Calculated properties

With GGA-PBEsol, we obtain for the (100) facet of ordered In0.5Al0.5N [Pna21] (14.3 Å film) an electron affinity of 4.35 eV.
With HSE, we obtain for the (11-20) facet of ordered Mg0.5Cd0.5Se [R3m] (4.3 Å film) an electron affinity of 3.31 eV.
With GGA-PBEsol, we obtain for a sheet of ordered W0.5Mo0.5O3 [Pm] (1 layer) (remark: doubtful) an electron affinity of 7.55 eV.
Calculations on the (100) facet of GeSi5 [Imm2] (7.8 Å film, hydrogen-capped) with GGA-PBE yield an electron affinity of 3.32 eV.
Calculations on the (101) facet of KInTe2 [I4/mcm] (8.3 Å film) with GGA-PBEsol yield an electron affinity of 3.43 eV.
Calculations on the (110) facet of ordered Ge0.5Si0.5O2 [I41md] (6.5 Å film) with HSE06@PBE yield an electron affinity of 5.14 eV.
Calculations on a sheet of HfSnS3Se with r²SCAN (remark: doubtful) yield an electron affinity of 6.16 eV.
Calculations on a sheet of Ge3SSeTe [P3m1] (1 layer) with HSE03 (remark: doubtful) yield an electron affinity of 5.37 eV.
With GGA-PBEsol, we obtain for the (10-10) facet of SnC (tin monocarbide) [P63mc] (12.3 Å film, hydrogen-capped) an electron affinity of 2.91 eV.
With DFT-LDA, we obtain for the (100) facet of ordered Hf0.5Zr0.5O2 [Pmmn] (7.1 Å film) an electron affinity of 2.61 eV.
Calculations on a (11-20) film of Ga3Al2Sb5 (about 9 Å thick ({110} on the underlying cubic axes), with Bi for the outermost Sb) with HSE06@PBE yield an electron affinity of 3.47 eV.
With HSE06@PBE, we obtain for the (10-11) facet of Rb2O (dirubidium oxide) [R-3m] (7.3 Å film) an electron affinity of 1.32 eV.
With GGA-PBE, we obtain for the (110) surface of RbAu [Pm-3m] (11.9 Å film) an electron affinity of 2.65 eV.
With HSE03, we obtain for the (11-20) facet of AlBN2 [R3m] (4.3 Å film) an electron affinity of 3.51 eV.
With revPBE+D3, we obtain for a sheet of MgCdCl4 an electron affinity of 3.29 eV.
With r²SCAN+rVV10, we obtain for the (010) surface of ScAlN2 [Pna21] (3.4 Å film) an electron affinity of 2.06 eV.